Computed values

According to optB86b-vdW, tetragonal Ba2OTe [P4/nmm, no. 129] (biaxially strained by -3% in the (001) plane) has a hole conductivity effective mass (directional harmonic mean) of 0.459 mₑ, a median optical transition energy of 5.388 eV, a strain energy per atom of 20.51 meV/atom and a mean in-plane stress σ∥ (positive = tensile) of -3.573 GPa. At the r2SCAN meta-GGA level, monoclinic SnThSe3 [P21/m, no. 11] shows a hole conductivity effective mass (directional harmonic mean) of 0.641 mₑ, a Voigt–Reuss–Hill shear modulus of 25.70 GPa, a Young's modulus (Voigt–Reuss–Hill average) of 62.83 GPa, a ν_VRH of 0.223 and a polycrystalline longitudinal elastic wave velocity vl of 3.252 km s⁻¹. According to MS0, orthorhombic Au2CaSiSe4 [I222, no. 23] has a hole conductivity effective mass (directional harmonic mean) of 0.677 mₑ. According to r2SCAN meta-GGA, monoclinic WO3 [P21/c, no. 14] (remark: doubtful) has a hole conductivity effective mass (directional harmonic mean) of 1.874 mₑ.